DFT results

[SevenNet-0 (machine-learned potential)] TiTaC2 (P4/mmm): enthalpy of formation = -0.84 eV atom⁻¹
[r2SCAN+rVV10] tetragonal PbSnH4 (P4/nmm, No. 129): enthalpy of formation = 0.41 eV atom⁻¹
[DFT (PBE)] monoclinic Sc5Al2Sb7 (C2/m, No. 12): enthalpy of formation = -0.61 eV atom⁻¹
[SevenNet-l3i5+D3(BJ) (machine-learned potential)] tetragonal NaLaSn2O6 (I-42m, No. 121): enthalpy of formation = -2.20 eV atom⁻¹
[DFT (PBE)] hexagonal HfNbAlC (P-6m2, No. 187), ordered, space group P-6m2, 0% unlike pairs: enthalpy of formation = -0.64 eV atom⁻¹
[DFT (PBEsol)] Mn2NiGaN (P4/mmm): enthalpy of formation = -0.37 eV atom⁻¹
[DFT (PBE)] orthorhombic In4Al2P3As3 (Pmm2, No. 25) (remark: doubtful: it includes the strain energy of another functional's geometry): enthalpy of formation = -0.33 eV atom⁻¹
[MACE-MPA-0 (machine-learned potential)] orthorhombic AlBN2 (Amm2, No. 38) (remark: doubtful: it includes the strain energy of another functional's geometry): enthalpy of formation = -0.82 eV atom⁻¹